Simulation summary

1. Si3N4 layer on the (001) surface of silicon, N vacancy (charge -1; 3.2 Å into the amorphous Si3N4 from the interface; nearest its centre are Si at 0.8 Å, Si at 1.7 Å and Si at 2.3 Å) in a stack: PBEsol on HSE06 geometries (remark: atoms' shifts narrowly missed their lab check; one small model of the interface) defect-induced Si 2p core-level binding-energy shift without final-state effects, for an individual atom 0.8 Å from the defect centre -1.30 eV, defect-induced Si 2p core-level binding-energy shift without final-state effects, for an individual atom 1.7 Å from the defect centre -0.32 eV, defect-induced Si 2p core-level binding-energy shift without final-state effects, for an individual atom 2.3 Å from the defect centre -1.19 eV, defect-induced ΔE_B(N 1s) (initial state, one atom 2.4 Å from the defect center, lower of 2 distinct values there) -0.31 eV, defect-induced initial-state N 1s binding-energy shift for one atom 2.4 Å from the defect center (higher-valued of 2 site types at that distance) -0.23 eV, defect-induced N 1s core-level binding-energy shift without final-state effects, for an individual atom 2.5 Å from the defect centre 0.03 eV
2. SiO2/Si(001) at 1.5% biaxial tensile strain, Si vacancy (charge 0; 7.6 Å into the Si from the interface; nearest its centre are Si at 2.0 Å, Si at 2.1 Å and Si at 2.1 Å) in a stack: PBEsol on HSE06 geometries (remark: atoms' shifts narrowly missed their lab check; one small model of the interface) defect-induced Si 2p core-level binding-energy shift without final-state effects, for an individual atom 2.0 Å from the defect centre 0.42 eV, defect-induced ΔE_B(Si 2p) (initial state, one atom 2.1 Å from the defect center, lower of 2 distinct values there) 0.25 eV, defect-induced initial-state Si 2p binding-energy shift for one atom 2.1 Å from the defect center (higher-valued of 2 site types at that distance) 0.53 eV, defect-induced Si 2p core-level binding-energy shift without final-state effects, for an individual atom 2.2 Å from the defect centre 0.43 eV, defect-induced ΔE_B(Si 2p) (initial state, one atom 3.5 Å from the defect center, lower of 2 distinct values there) 0.24 eV, defect-induced initial-state Si 2p binding-energy shift for one atom 3.5 Å from the defect center (higher-valued of 2 site types at that distance) 0.30 eV
3. SiO2 layer on the 4H-SiC(11-20) surface, Si on C's site (charge 0; 6.8 Å into the 4H-SiC from the interface; nearest its centre are Si at 0.0 Å, Si at 2.2 Å and Si at 2.2 Å) in a stack: PBEsol on HSE06 geometries (remark: atoms' shifts narrowly missed their lab check; one small model of the interface) defect-induced ΔE_B(Si 2p) (initial state, averaged over 4 atoms 2.2 Å from the defect center) -0.49 eV, defect-induced ΔE_B(C 1s) (initial state, averaged over 3 atoms 3.1 Å from the defect center) 0.02 eV, defect-induced Si 2p core-level binding-energy shift without final-state effects, for an individual atom 3.1 Å from the defect centre 0.19 eV, defect-induced ΔE_B(C 1s) (initial state, averaged over 8 atoms 3.2 Å from the defect center) 0.02 eV
4. HfO2 on Si(001), Si dangling bond (backed by two Si and one O) with added NH2 (charge 0; 0.4 Å into the amorphous HfO2 from the interface; nearest its centre are N at 0.3 Å, H at 1.0 Å and H at 1.1 Å) in a stack: PBEsol on HSE06 geometries (remark: atoms' shifts narrowly missed their lab check; one small model of the interface) defect-induced Si 2p core-level binding-energy shift without final-state effects, for an individual atom 4.9 Å from the defect centre -0.06 eV